First-principles data

GaAl4As5 (Imm2); LDA; unit cell dimension a 3.992 angstrom; cell parameter along the b axis 19.94 angstrom; c-axis lattice parameter 5.634 angstrom
Mn2FeNi (P4/mmm); PBEsol; unit cell dimension a 2.833 angstrom; c-axis lattice parameter 5.595 angstrom; ρ 8.296 g cm⁻³; average nearest-neighbor distance 2.433 angstrom; shortest interatomic distance 2.423 angstrom
Ga3PO7 (R3m), F substituting for O (1-fold site), 1 in 21; PBEsol; unit cell dimension a 7.990 angstrom; c-axis lattice parameter 6.856 angstrom; d_avg (doped site to nearest atom) 1.645 angstrom; volume change per atom 3.243 %
CdZnTe2 (R3m); PBE; unit cell dimension a 4.506 angstrom; c-axis lattice parameter 22.19 angstrom
rocksalt SnTe (Fm-3m); PBEsol; unit cell dimension a 6.292 angstrom; vs measured: a = 6.328 Å
SiC (P-6m2), substitutional In impurity at the Si site (site 1 of 2), substituted fraction x = 1/18; rev-vdW-DF2; unit cell dimension a 3.120 angstrom; c-axis lattice parameter 6.700 angstrom; average nearest-neighbor distance at the 3-coordinate dopant site 2.083 angstrom; volume change per atom 2.338 %
TaMoSe4 (Pmmn); PBE+D3(BJ); unit cell dimension a 3.352 angstrom; cell parameter along the b axis 12.56 angstrom; c-axis lattice parameter 5.820 angstrom; ρ 8.035 g cm⁻³; average nearest-neighbor distance 2.552 angstrom; average interlayer spacing 6.279 angstrom
hexagonal close-packed Re; PBEsol; unit cell dimension a 2.748 angstrom; c-axis lattice parameter 4.450 angstrom; vs measured: a = 2.761, c = 4.458 Å (hcp, 298 K, average of several determinations)
Zn2PBr, sheet; PBEsol; unit cell dimension a 3.958 angstrom; vertical height h between the lowest and highest atoms 3.625 angstrom
beta-NaFeO2-type MgSiN2, substitutional O impurity at the N site (site 1 of 2), substituted fraction x = 1/16; LDA; unit cell dimension a 5.266 angstrom; cell parameter along the b axis 6.442 angstrom; c-axis lattice parameter 4.987 angstrom; average nearest-neighbor distance at the 2-coordinate dopant site 1.804 angstrom; volume change per atom 1.266 %
TaWS4 (P-6m2), La substituting for Ta, 1 in 4; PBE+D3(BJ); unit cell dimension a 3.316 angstrom; c-axis lattice parameter 12.05 angstrom; average nearest-neighbor distance at the 6-coordinate dopant site 2.681 angstrom; volume change per atom 5.785 %
InGaB2P2Sb2 (P3m1), substitutional Si impurity at the In site (site 2 of 2), x_Si = 25%; LDA; unit cell dimension a 3.774 angstrom; c-axis lattice parameter 25.21 angstrom; average nearest-neighbor distance at the 3-coordinate dopant site 2.282 angstrom; volume change per atom -1.745 %
KBiHf2O6 (Amm2); PBEsol; unit cell dimension a 8.223 angstrom; cell parameter along the b axis 5.749 angstrom; c-axis lattice parameter 5.889 angstrom; ρ 8.363 g cm⁻³; average nearest-neighbor distance 2.128 angstrom; mean interatomic distance between potassium and its 20 nearest neighbouring atoms 3.219 angstrom
GaAlO3 (R32), substitutional F impurity at the O site (site 2 of 2), x_F = 8.33%; r²SCAN; unit cell dimension a 4.968 angstrom; c-axis lattice parameter 13.36 angstrom; average nearest-neighbor distance at the 4-coordinate dopant site 2.116 angstrom; volume change per atom 4.328 %
NiFe (P4mm), substitutional Al impurity at the Fe site (site 1 of 4), x_Al = 25%; PBE; unit cell dimension a 2.564 angstrom; c-axis lattice parameter 14.01 angstrom; average nearest-neighbor distance at the 12-coordinate dopant site 2.544 angstrom; volume change per atom 1.803 %
beta-Cr2N (P-31m); PBEsol; unit cell dimension a 4.720 angstrom; c-axis lattice parameter 4.358 angstrom; vs measured: a = 4.811 Å (hexagonal)